Calculated properties

compound & symmetry & system & theory & remark & result \\
\hline
ThOsSi3 & I4mm & Ge substituting for Si (5-fold site), 16.7% Ge & mBEEF & - & electronic DOS in a window of about ±0.4 eV centered on the Fermi energy 0.355 states/eV per atom \\
ordered LaIr2As0.5P1.5 & P-4m2 & neutral interstitial iridium, 30-atom cell, from the pure elements & DFT (r2SCAN) & doubtful: the cell, or its vacuum, may be too small for this result & defect formation energy 2.7 eV \\